Simulation summary

ZnNiSi2O6 (space group C2/c) by r2SCAN+U => average volume per atom 10.8 Å³/atom
CsZnTl4(011) surface (space group Immm, No. 71) by RPBE => WF 2.92 eV
SrTiGeO5 (space group P2_1/c, No. 14) by DFT-HSE06 => calculated smallest direct band-gap energy Eg,dir 4.72 eV
HfZrC2 (space group R-3m, No. 166), neutral carbon vacancy (V_C), at the C-rich extreme by DFT-r2SCAN => energy of formation 1.41 eV